Crystal  Space group  Method  Bulk modulus [GPa]
MgAgZn₂  I4̄m2, tetragonal  PET-OMat-S (machine-learned potential)  64